First-principles data

At the HISS level, a gallium vacancy near the interface of SiO<sub>2</sub> with the (1-100) surface of GaN (1.5 Å into the GaN from interface 2, at a site bonded to 4 N, Fermi level at the VBM of GaN, against α-Ga) (remark: one site in one model; the defect moves or rebonds away from this site; a hybrid's energy for a metal is a doubtful reference; not checked against measurements) shows a formation energy (charge +4) of 4.92 eV, a formation energy (charge +3) of 4.84 eV, a formation energy (charge +2) of 6.06 eV and a formation energy (charge +1) of 7.12 eV.
At the ωB97M-V//ωB97X-D3(BJ) level, the gas-phase protolysis Cu(P(CH3)3)Cp + CH3OH → Cu(P(CH3)3)(CH3O) + CpH (remark: this method missed its lab check on transition metals' reaction enthalpies) shows a reaction enthalpy at 298 K of 80.6 kJ/mol, a Gibbs energy of reaction at 100 °C and 1 bar of 72.1 kJ/mol, a Gibbs energy of reaction at 200 °C and 1 bar of 70.1 kJ/mol, a Gibbs energy of reaction at 300 °C and 1 bar of 68.2 kJ/mol and a Gibbs energy of reaction at 400 °C and 1 bar of 66.4 kJ/mol.